Simulation summary

Calculations on LuMgNO (space group P4/mmm) with LDA yield an elastic constant C13 of 93.75 GPa, an elastic constant C33 of 409.9 GPa, an elastic constant C44 of 136.6 GPa, a Poisson's ratio (Voigt–Reuss–Hill average) of 0.195, an isotropic aggregate V_P of 6.631 km s⁻¹ and a v_t (polycrystal) of 4.080 km s⁻¹.
Calculations on SnCu₂Y (space group Fm3̄m) with HSE06 yield an elastic constant C13 of 69.61 GPa, an elastic constant C33 of 133.0 GPa, an elastic constant C44 of 45.99 GPa, a Poisson's ratio (Voigt–Reuss–Hill average) of 0.309, an isotropic aggregate V_P of 4.326 km s⁻¹ and a v_t (polycrystal) of 2.273 km s⁻¹.
Calculations on Al₂CuBa (space group R3̄m) with PBEsol yield an elastic constant C13 of 19.07 GPa, an elastic constant C33 of 79.54 GPa, an elastic constant C44 of 20.55 GPa, a directionally averaged bare plasma frequency of 4.659 eV, a product of resistivity and electron mean free path, averaged over directions of 12.99 10⁻¹⁶ Ω m² and a resistivity–mean free path product in the basal plane of 11.17 10⁻¹⁶ Ω m².
With PBEsol, we obtain for CaPtCu2 (space group R3m) an elastic constant C13 of 19.40 GPa, an elastic constant C33 of 98.08 GPa, an elastic constant C44 of 13.66 GPa, a Poisson's ratio (Voigt–Reuss–Hill average) of 0.300, an isotropic aggregate V_P of 3.669 km s⁻¹ and a v_t (polycrystal) of 1.961 km s⁻¹.